crystal  space group  case  observed  method  remark  result
simple hexagonal Si  -  started as Cmcm  Si (Fd-3m): refractive index = 3.5 (at 1300 nm)  OFR2  doubtful: differences from other cells or methods may come from unequal k-meshes, smearings or other settings  reflectance at 589 nm 64.16 %; refractive index at 589 nm 4.329; extinction coefficient at 589 nm 4.463
Cd5HgO6  C2/m  +1.6% biaxial strain in the (001) plane, other dimensions held  -  r²SCAN  -  reflectance at 589 nm 21.84 %; refractive index at 589 nm 2.629; extinction coefficient at 589 nm 0.535; refractive index at 193 nm 1.873; extinction coefficient at 193 nm 1.067
ZrHf2Al4  I4/mmm  on the lattice of ZrTa2Al4  -  r²SCAN  -  reflectance at 589 nm 51.86 %; refractive index at 589 nm 3.363; extinction coefficient at 589 nm 2.984; refractive index at 193 nm 1.873; extinction coefficient at 193 nm 2.436
SrAg2GeO4  I222  -  -  GGA-PBEsol  -  reflectance at 589 nm 17.41 %; refractive index at 589 nm 2.396; extinction coefficient at 589 nm 0.268; refractive index at 193 nm 1.896; extinction coefficient at 193 nm 0.851
Hf3Ta2WN6  P3m1  +3% uniaxial strain along [11-20]  -  GGA-PBEsol  doubtful: two programs disagree under PBEsol  reflectance at 589 nm 41.55 %; extinction coefficient at 589 nm 2.162; extinction coefficient at 193 nm 1.708
Cd4ZnO5  R3m  at 2 GPa  -  HSE  -  reflectance at 589 nm 15.68 %; refractive index at 589 nm 2.116; extinction coefficient at 589 nm 0.573; refractive index at 193 nm 1.856; extinction coefficient at 193 nm 0.520
coesite (SiO2)  C2/c  -  refractive index = 1.596 (coesite, single value)  G0W0+BSE  -  reflectance at 589 nm 5.412 %; refractive index at 589 nm 1.606; refractive index at 193 nm 1.757; extinction coefficient at 193 nm 0.000
Mo2IrCo5  Amm2  +2.25% shear strain between [010] and [100]  -  r²SCAN  -  reflectance at 589 nm 67.83 %; refractive index at 193 nm 0.960
MgAg2F8  I422  -  -  HSE  doubtful: two programs disagree under PBEsol  reflectance at 589 nm 7.543 %; extinction coefficient at 589 nm 0.000
cabriite (Pd2CuSn)  -  -  -  GGA-PBEsol  -  reflectance at 589 nm 62.13 %; refractive index at 589 nm 2.528; extinction coefficient at 589 nm 3.776; refractive index at 193 nm 1.464; extinction coefficient at 193 nm 1.848
GeTe  Pmma  -  GeTe (distorted rock-salt, R3m): refractive index = 6 (electronic part, low-frequency (long-wavelength) limit)  DFT-LDA  -  reflectance at 589 nm 32.96 %; refractive index at 589 nm 3.477; extinction coefficient at 589 nm 0.839; refractive index at 193 nm 1.179; extinction coefficient at 193 nm 2.051
WMoPd4  P4/mmm  -  -  r2SCAN+rVV10  -  reflectance at 589 nm 62.53 %; refractive index at 589 nm 2.393; extinction coefficient at 589 nm 3.746; refractive index at 193 nm 1.079; extinction coefficient at 193 nm 2.421
Ba4PbSeI2  P2/m  -4.5% biaxial strain in the (001) plane  -  LAK  -  reflectance at 589 nm 23.04 %; refractive index at 589 nm 2.357; extinction coefficient at 589 nm 0.991; refractive index at 193 nm 1.748; extinction coefficient at 193 nm 1.396
cubic TiS2  Fd-3m  -  TiS2 (P-3m1): refractive index = 3.79 (at 589 nm, only one index listed)  AM05  -  reflectance at 589 nm 38.33 %; refractive index at 589 nm 2.284; extinction coefficient at 589 nm 2.007; refractive index at 193 nm 1.015; extinction coefficient at 193 nm 1.762
purple plague (AuAl2)  Fm-3m  +3% shear strain between [001] and [110]  -  r²SCAN  -  reflectance at 589 nm 51.58 %; refractive index at 589 nm 0.751; extinction coefficient at 589 nm 1.771; refractive index at 193 nm 0.921; extinction coefficient at 193 nm 2.032
TaMnNi5Rh  Pmmm  -1.6% uniaxial strain along [010]  -  GGA-PBEsol  -  reflectance at 589 nm 64.50 %; refractive index at 589 nm 4.298; extinction coefficient at 589 nm 4.511; refractive index at 193 nm 1.067; extinction coefficient at 193 nm 2.206